DFT results

compound; space group; system; functional; remark; result
HfZrO4; Pc, monoclinic; (Y_Zr–N_O) defect complex, polar orthorhombic phase, alternating Hf/Zr (001) layers, charge state +2, O site coordinated by 2 Hf (2.04–2.13 Å) and 1 Zr (2.17 Å); r²SCAN; such values missed their lab check, which had only other elements; Zr 3d binding energy shift relative to defect-free bulk in the initial-state approximation (single atom 4.7 Å from the defect centre) 0.52 eV
zircon (ZrSiO4); -; (V_O–La_Zr) defect complex, charge state -1; r²SCAN; such values missed their lab check, which had only other elements; Zr 3d binding energy shift relative to defect-free bulk in the initial-state approximation (single atom 2.9 Å from the defect centre) -0.43 eV